First-principles data

When 3R-MoS2 (R3m) is calculated with r2SCAN+D4, the total magnetic moment per atom is 0.00 Bohr magnetons per atom.